- SnSi5C6 (P31m, #157): PET-OMat-S (machine-learned potential) E_f -0.06 eV/atom
- Sc3TaO7 (C2221, #20): r2SCAN (remark: doubtful: it includes the strain energy of another functional's geometry) E_f -3.59 eV/atom
- ordered ZnS0.25Se0.75 (Cm, #8), Cm atomic arrangement with 46% mixed pairs: PBE+D3 E_f -0.78 eV/atom
- WTaS2Se2 (P3m1, #156): LDA (remark: doubtful: it includes the strain energy of another functional's geometry) E_f -0.91 eV/atom